Computed values

With HSE06 hybrid DFT, we obtain for Ta$_3$BC$_3$ (Imm2) a calculated band-gap energy of 0.00 eV.

Calculations on RbMgCuTe$_2$ (I$\bar{4}$m2) (ε_[110] = +1%, uniaxial) with DD-RSH-CAM yield a calculated band-gap energy of 3.11 eV.

Calculations on VGeO4 (I-4) with HSE06 hybrid DFT yield a calculated band-gap energy of 2.76 eV.

With r²SCAN+rVV10, we obtain for BiAs$_7$S$_{12}$ (Pm) a calculated band-gap energy of 1.10 eV.

With MS2, we obtain for Ni$_2$BiSbAs$_2$ (P2$_1$) (at the lattice parameters of Pt$_2$BiSbAs$_2$) a calculated band-gap energy of 0.00 eV.

With r2SCAN meta-GGA, we obtain for ordered Al$_{0.5}$Ga$_{0.5}$N (P3m1) (ε_[11$\bar{2}$0] = +2.4%, uniaxial) a calculated band-gap energy of 2.74 eV.

Calculations on MoPtGa (Cmmm) with r²SCAN+SOC yield a calculated band-gap energy of 0.00 eV.

With HSE06+D3(BJ), we obtain for Au$_2$GeSe$_3$ (Cmc2$_1$) (biaxial ε$_∥$ = +1.5%, (100) plane) a calculated band-gap energy of 1.58 eV.